Computed values

compound & system & theory & remark & O 1s BE shift (initial state only) vs. mean O BE of the defect-free film [eV] & O 1s binding energy shift in the initial-state approximation, relative to the same atom without the defect [eV] \\
\hline
InGaZnO4 in the amorphous phase & O atom (bonded to 1 Ga and 3 Zn; 3.41 Å from the defect) at interstitial H (charge -1; as a hydroxyl; nearest metals Zn at 2.3 Å, Ga at 2.4 Å, Zn at 2.6 Å, Ga at 2.7 Å and Zn at 2.7 Å) & DFT-r2SCAN & not checked against measurements; a learned potential made the glass; the structure isn't a minimum in HSE06; it may ionize in a larger cell; metals trap two of the electrons, and in HSE06 such forms are almost never as stable as charge +1; includes a lasting rearrangement of the glass; without the cell's charged background, about 0.2 eV higher per unit of positive charge; with the core hole its sign may differ & 0.06 & -0.21 \\